Simulation summary

| Formula | Case | Functional | Remark | IR intensity per cell summed over both in-plane directions [km/mol] |
|---|---|---|---|---|
| α-cristobalite SiO2(101) slab bearing 4.9 single silanols (≡Si-OH) per square nanometer of surface | band of the Hf-O stretch of OH bonded to Hf (mixed with the Zr-O stretch of O bonded to Hf and Zr; one mode per cell) at the reacting site after the step Hf-O-H* + ZrCl4 → Hf-O-ZrCl3* + HCl (earlier: HfCl4 binds at O-H and loses Cl as HCl, then H2O replaces the grafted group's Cl with OH, releasing HCl (three times)), 1.6 nm² supercell | DFT-PBEsol | not checked against measurements; the product may have lower forms; less sure, as it couples to atoms that were held; rough, from few k-points | 510 |